DFT results

Formula & Space group & Theory & Rms displacement along one axis at 0 K (Yb) [Å] & Rms displacement along one axis at 0 K (Cu) [Å] & Rms displacement along one axis at 0 K (Al) [Å] \\
\hline
YbCu4Al8 & I4/mmm & r²SCAN & 0.032 & 0.044 & 0.051 \\